Computed values

YInS<sub>2</sub> [R-3m, No. 166] | LDA (remark: doubtful) | average electron effective mass 0.67 m0
Sn<sub>2</sub>Sb<sub>2</sub>STe<sub>4</sub> [P-3m1, No. 164] | LAK | average electron effective mass 0.13 m0